## Zn on Ni's site in amorphous Ni55W45, mean over sites
r²SCAN results
remark: not checked against measurements; a learned potential made the glass; some hops end in hardly any well; only 1 site gave a value; sites were chosen for an easy hop of the host's atom
energy barrier for hopping into an adjacent Ni vacancy: 1.67 eV